compound, space group, method, result
La3RuIn, P-1, r²SCAN, mean atoms-in-molecules (AIM) basin volume for La 27.3 Å³; mean atoms-in-molecules (AIM) basin volume for Ru 26.5 Å³; mean atoms-in-molecules (AIM) basin volume for In 38.5 Å³
Br2 I4 K2 Tc1, C2/m, r²SCAN+rVV10, mean atoms-in-molecules (AIM) basin volume for K 23.0 Å³; mean atoms-in-molecules (AIM) basin volume for Tc 15.2 Å³; mean atoms-in-molecules (AIM) basin volume for I 46.3 Å³; mean atoms-in-molecules (AIM) basin volume for Br 35.9 Å³
Ba1 O6 Ti2 Zn1, C2/c, r²SCAN, mean atoms-in-molecules (AIM) basin volume for Ba 25.3 Å³; mean atoms-in-molecules (AIM) basin volume for Zn 11.7 Å³; mean atoms-in-molecules (AIM) basin volume for Ti 7.9 Å³; mean atoms-in-molecules (AIM) basin volume for O 16.7 Å³
Au2 Cs8 S3, Cmmm, r²SCAN+rVV10, mean atoms-in-molecules (AIM) basin volume for Cs 39.2 Å³; mean atoms-in-molecules (AIM) basin volume for Au 48.5 Å³; mean atoms-in-molecules (AIM) basin volume for S 39.9 Å³
Fe8 Hf3 Mo1, R3m, r²SCAN, mean atoms-in-molecules (AIM) basin volume for Hf 13.9 Å³; mean atoms-in-molecules (AIM) basin volume for Mo 17.8 Å³; mean atoms-in-molecules (AIM) basin volume for Fe 13.7 Å³
Br6 Cd1 Cs2 Cu1, I4/mmm, r²SCAN+U+rVV10, mean atoms-in-molecules (AIM) basin volume for Cs 37.4 Å³; mean atoms-in-molecules (AIM) basin volume for Cu 12.2 Å³; mean atoms-in-molecules (AIM) basin volume for Cd 17.1 Å³; mean atoms-in-molecules (AIM) basin volume for Br 35.1 Å³
Br5 Ge1 Rb2 Tl1, Cmc21, r²SCAN+rVV10, mean atoms-in-molecules (AIM) basin volume for Rb 28.6 Å³; mean atoms-in-molecules (AIM) basin volume for Tl 33.6 Å³; mean atoms-in-molecules (AIM) basin volume for Ge 19.4 Å³; mean atoms-in-molecules (AIM) basin volume for Br 38.9 Å³
TlAgZrF6, P312, r²SCAN, mean atoms-in-molecules (AIM) basin volume for Tl 32.7 Å³; mean atoms-in-molecules (AIM) basin volume for Ag 21.7 Å³; mean atoms-in-molecules (AIM) basin volume for Zr 9.9 Å³; mean atoms-in-molecules (AIM) basin volume for F 17.4 Å³
La7Pt5Ag, Cmcm, r²SCAN, mean atoms-in-molecules (AIM) basin volume for La 24.6 Å³; mean atoms-in-molecules (AIM) basin volume for Pt 33.7 Å³; mean atoms-in-molecules (AIM) basin volume for Ag 39.7 Å³
Co1 Fe3 Ti4, Pmmm, r²SCAN, mean atoms-in-molecules (AIM) basin volume for Ti 9.8 Å³; mean atoms-in-molecules (AIM) basin volume for Fe 16.4 Å³; mean atoms-in-molecules (AIM) basin volume for Co 16.4 Å³
Se4 Sn1 Y5, I4/m, r²SCAN+rVV10, mean atoms-in-molecules (AIM) basin volume for Y 16.3 Å³; mean atoms-in-molecules (AIM) basin volume for Sn 39.2 Å³; mean atoms-in-molecules (AIM) basin volume for Se 32.2 Å³
Ca1 Cl6 Tl1 V1, P312, r²SCAN+U+rVV10, mean atoms-in-molecules (AIM) basin volume for Tl 32.6 Å³; mean atoms-in-molecules (AIM) basin volume for Ca 13.2 Å³; mean atoms-in-molecules (AIM) basin volume for V 9.4 Å³; mean atoms-in-molecules (AIM) basin volume for Cl 32.8 Å³
Ti3PdZn6, P21/m, r²SCAN, mean atoms-in-molecules (AIM) basin volume for Ti 12.0 Å³; mean atoms-in-molecules (AIM) basin volume for Pd 17.8 Å³; mean atoms-in-molecules (AIM) basin volume for Zn 15.8 Å³
Br5 Mn1 Sn1 Tl1, C2/c, r²SCAN+U+rVV10, mean atoms-in-molecules (AIM) basin volume for Tl 34.0 Å³; mean atoms-in-molecules (AIM) basin volume for Mn 15.3 Å³; mean atoms-in-molecules (AIM) basin volume for Sn 23.7 Å³; mean atoms-in-molecules (AIM) basin volume for Br 40.5 Å³
Fe2Co3Ge, P-3m1, r²SCAN, mean atoms-in-molecules (AIM) basin volume for Fe 10.6 Å³; mean atoms-in-molecules (AIM) basin volume for Co 11.6 Å³; mean atoms-in-molecules (AIM) basin volume for Ge 13.7 Å³
P2 Sn1, Pa-3, r²SCAN, mean atoms-in-molecules (AIM) basin volume for Sn 18.1 Å³; mean atoms-in-molecules (AIM) basin volume for P 22.5 Å³
Cr1 Ga1 V1, I4mm, r²SCAN, mean atoms-in-molecules (AIM) basin volume for V 11.8 Å³; mean atoms-in-molecules (AIM) basin volume for Cr 13.5 Å³; mean atoms-in-molecules (AIM) basin volume for Ga 16.1 Å³
HfZrC, P3m1, r²SCAN, mean atoms-in-molecules (AIM) basin volume for Hf 19.3 Å³; mean atoms-in-molecules (AIM) basin volume for Zr 17.2 Å³; mean atoms-in-molecules (AIM) basin volume for C 14.4 Å³
Ba2Ca3Pd4, P21/c, r²SCAN, mean atoms-in-molecules (AIM) basin volume for Ba 28.8 Å³; mean atoms-in-molecules (AIM) basin volume for Ca 15.4 Å³; mean atoms-in-molecules (AIM) basin volume for Pd 35.6 Å³
CaCd2, P63/mmc, r²SCAN, mean atoms-in-molecules (AIM) basin volume for Ca 16.2 Å³; mean atoms-in-molecules (AIM) basin volume for Cd 29.2 Å³
Ce4 N5 Na1, C2/m, r²SCAN, mean atoms-in-molecules (AIM) basin volume for Na 9.1 Å³; mean atoms-in-molecules (AIM) basin volume for Ce 17.8 Å³; mean atoms-in-molecules (AIM) basin volume for N 16.2 Å³
Au1 Mg1 Pd1, P63/mmc, r²SCAN, mean atoms-in-molecules (AIM) basin volume for Mg 5.4 Å³; mean atoms-in-molecules (AIM) basin volume for Pd 19.2 Å³; mean atoms-in-molecules (AIM) basin volume for Au 24.7 Å³
Br6 Cu2 Rh1, C2/m, r²SCAN+U+rVV10, mean atoms-in-molecules (AIM) basin volume for Cu 12.4 Å³; mean atoms-in-molecules (AIM) basin volume for Rh 14.6 Å³; mean atoms-in-molecules (AIM) basin volume for Br 29.2 Å³
Ce1 N1 Sb1 Zn1, P4/nmm, r²SCAN, mean atoms-in-molecules (AIM) basin volume for Ce 18.8 Å³; mean atoms-in-molecules (AIM) basin volume for Zn 15.7 Å³; mean atoms-in-molecules (AIM) basin volume for Sb 32.9 Å³; mean atoms-in-molecules (AIM) basin volume for N 13.5 Å³
Al2 Er1, Fd-3m, r²SCAN, mean atoms-in-molecules (AIM) basin volume for Er 17.6 Å³; mean atoms-in-molecules (AIM) basin volume for Al 20.6 Å³
Ta5 W2, R-3m, r²SCAN, mean atoms-in-molecules (AIM) basin volume for Ta 16.3 Å³; mean atoms-in-molecules (AIM) basin volume for W 19.8 Å³
orthorhombic MoO3, -, r²SCAN+rVV10, mean atoms-in-molecules (AIM) basin volume for Mo 9.2 Å³; mean atoms-in-molecules (AIM) basin volume for O 13.4 Å³
N6 Na3 Np2 V1, C2/m, r²SCAN, mean atoms-in-molecules (AIM) basin volume for Na 8.5 Å³; mean atoms-in-molecules (AIM) basin volume for Np 15.2 Å³; mean atoms-in-molecules (AIM) basin volume for V 8.7 Å³; mean atoms-in-molecules (AIM) basin volume for N 15.5 Å³
Ge4 Pd3 Pt1 Y2, P-4m2, r²SCAN, mean atoms-in-molecules (AIM) basin volume for Y 16.0 Å³; mean atoms-in-molecules (AIM) basin volume for Pd 20.2 Å³; mean atoms-in-molecules (AIM) basin volume for Pt 22.4 Å³; mean atoms-in-molecules (AIM) basin volume for Ge 17.1 Å³
Cu1 Ga2 La1, Cmcm, r²SCAN, mean atoms-in-molecules (AIM) basin volume for La 21.8 Å³; mean atoms-in-molecules (AIM) basin volume for Cu 17.2 Å³; mean atoms-in-molecules (AIM) basin volume for Ga 19.8 Å³
Ga1 I1 Ni1 O6, P-31c, r²SCAN, mean atoms-in-molecules (AIM) basin volume for Ni 9.3 Å³; mean atoms-in-molecules (AIM) basin volume for Ga 6.8 Å³; mean atoms-in-molecules (AIM) basin volume for I 8.4 Å³; mean atoms-in-molecules (AIM) basin volume for O 11.9 Å³
B4 Ba1 O12 Sb2, C2/c, r²SCAN, mean atoms-in-molecules (AIM) basin volume for Ba 25.0 Å³; mean atoms-in-molecules (AIM) basin volume for Sb 8.6 Å³; mean atoms-in-molecules (AIM) basin volume for B 1.5 Å³; mean atoms-in-molecules (AIM) basin volume for O 14.7 Å³